Calculated properties

At the GGA-PBEsol level, Na2H2Te (C2/c) shows a Debye temperature from elastic constants of 215.8 K.

At the GGA-PBEsol level, half-Heusler ZrPdPb (F-43m) (remark: doubtful) shows a direction-averaged optical dielectric constant of 22.24 and a directionally averaged long-wavelength refractive index of 4.716.

According to AM05, Hg₅Cu₄Mn (P4/mmm, no. 123) has a total magnetic moment per atom of 0.39 Bohr magnetons per atom.

At the HSE12s level, W₅Ti (C2/m, no. 12) shows a computed band gap of 0.00 eV.

According to r²SCAN, YbH₄N₂ (I4₁/amd, no. 141) has a formation energy of -0.78 eV atom⁻¹.

According to vdW-DF3-opt2, GaZnAu₆ (Fmmm, no. 69) has a computed band gap of 0.00 eV.

At the GGA-PBEsol level, SnHgCu₂Se₂Te₂ (P1, no. 1) shows a computed band gap of 0.00 eV.

At the rVV10 level, C4H6N4O3S2 (P-1) (-1.5% biaxial strain in the (100) plane, other dimensions held) (remark: doubtful) shows a hole effective mass (harmonic mean over directions) of 5.072 m_0.